| Crystal | Case | Theory | Indium-115 quadrupole coupling constant eQV_zz/h [MHz] | Integrated spin magnetization in the atom's Voronoi volume [electrons] |
|---|---|---|---|---|
| bixbyite In2O3 | molybdenum-for-indium substitution paired with the fluorine interstitial (Mo(In)–F(i)), charge +1, spin 1/2, on the In site with 6 O at a mean 2.19 Å, about C1 symmetry, nucleus: In with 6 O at 2.12 to 2.25 Å, 3.37 Å from the atom with the most spin | DD-PBE0 on HSE06 geometries | 129 | 0.005 |